compound & case & functional & remark & result \\
\hline
the reaction cyclo[C(CHC)CHCHCHCHCH]* → cyclo[C(CC)CHCHCHCHCH]* + H* on Mo(111) & - & RPBE//rev-vdW-DF2 & - & intrinsic activation energy of the surface step, from the adsorbed reactant 1.16 eV \\
decomposition of surface-bound CH$_3$CH$_2$CH$_2$ to surface-bound CH$_3$CHCH$_2$ and hydrogen adatom on Ru(10-15) & - & r²SCAN+rVV10//rev-vdW-DF2 & the same calculation in rev-vdW-DF2 missed its lab check & intrinsic activation energy of the surface step, from the adsorbed reactant 0.06 eV \\
reaction Rh(C2H4)2(acac)* → Rh(CH3C(O)CHC(CH2)O)(C2H4)2* + H* on Rh(111) & acac: acetylacetonate & r²SCAN+rVV10//rev-vdW-DF2 & the same calculation in rev-vdW-DF2 missed its lab check; it probably has a faster way to split; the slab's lower magnetic state isn't used & intrinsic activation energy of the surface step, from the adsorbed reactant 0.39 eV; TS energy vs. gas-phase reactant -2.73 eV \\